Computed values

At the DFT-r2SCAN level, monoclinic Cd2 Cu1 Ge1 O4 (Cm) (lattice fixed to that of Mg$_2$CuGeO$_4$) (remark: doubtful: a control may not isolate what it is meant to, or may not be quite as described) shows a DOS within ~0.2 eV of E$_F$ of 0.082 states/eV per atom. According to DFT-PBE, GdPt2AgZn2 (Imm2) has a DOS within ~0.2 eV of E$_F$ of 0.425 states/eV per atom, a spin polarization P close to the Fermi level of -12.04 % and a maximum spin magnetic moment on a single atom of 6.804 μB. At the DFT-PBE level, hexagonal S2 Se2 V1 W1 (P$\bar{6}$m2) shows a DOS within ~0.2 eV of E$_F$ of 0.231 states/eV per atom, a spin polarization P close to the Fermi level of -7.78 % and a maximum spin magnetic moment on a single atom of 0.764 μB. At the DFT (LDA) level, orthorhombic Nb1 O4 Si1 (Cmmm) shows a DOS within ~0.2 eV of E$_F$ of 0.210 states/eV per atom. At the PBE+D3(BJ) level, NbWS4 (Cm) (+2.4% biaxial strain in the (100) plane) shows a DOS within ~0.2 eV of E$_F$ of 0.431 states/eV per atom, an elastic strain energy of 15.69 meV per atom and a mean in-plane stress σ$_∥$ (positive = tensile) of 5.908 GPa. According to LAK, rhombohedral intermetallic Pt$_3$IrAl$_4$ (R3) has a DOS within ~0.2 eV of E$_F$ of 0.428 states/eV per atom. At the DFT-PBE level, rhombohedral intermetallic AgCuAl$_3$ (R3m) shows a DOS within ~0.2 eV of E$_F$ of 0.303 states/eV per atom, a Drude plasma energy ħω_p averaged over directions of 7.349 eV, a bare in-plane plasma frequency ω$_p$,ab of 7.238 eV, a free-carrier plasma energy in the c direction of 7.565 eV, a ⟨ρλ⟩ (orientational average) of 10.67 10⁻¹⁶ Ω m² and an in-plane ρ$_0$ × λ (⊥ c) of 11.04 10⁻¹⁶ Ω m². According to DFT-PBEsol, ZrVN2 (R-3m) (on the lattice of ZrTiN2) has a DOS within ~0.2 eV of E$_F$ of 0.523 states/eV per atom and an avg. Fermi velocity v$_F$ of 4.456 10⁵ m/s. According to LAK, monoclinic Sn$_4$Ge$_3$ (tin germanide) (C2/m) has a DOS within ~0.2 eV of E$_F$ of 0.419 states/eV per atom. At the DFT (LDA) level, orthorhombic CoNiO$_4$ (cobalt nickel oxide) (Amm2) shows a DOS within ~0.2 eV of E$_F$ of 0.610 states/eV per atom. According to DFT (LDA), SnPbSi2Ge4 (Fmm2) (-4.5% biaxial strain in the (001) plane, other dimensions held) has a DOS within ~0.2 eV of E$_F$ of 0.039 states/eV per atom, an elastic strain energy of 52.22 meV per atom and a mean in-plane stress σ$_∥$ (positive = tensile) of -8.486 GPa. According to DFT-PBE, MoIrCoNi (Pmmm) (+1.5% shear strain between [100] and [001]) has a DOS within ~0.2 eV of E$_F$ of 1.094 states/eV per atom and an avg. Fermi velocity v$_F$ of 2.430 10⁵ m/s.